{"compound": "fluorine-passivated β-Ga2O3(010) with 11.6 fluorine atoms per nm²", "system": "top Ga atom (originally bonded to 3 F and 2 O) carrying 2 hfac (the surface has 2 F fewer), cell area 1.37 nm²", "method": "r²SCAN+rVV10", "remark": "a state may be metastable; the surface is metastable, as it has a lower form", "Bader charge of the Ga atom [e]": 2.09, "total Bader charge of the ligands [e]": -1.36, "Δz(Ga), outward positive [Å]": 0.11, "shortest gallium–surface bond length [Å]": 1.84, "number of surface atoms still bonded to the Ga atom": 3}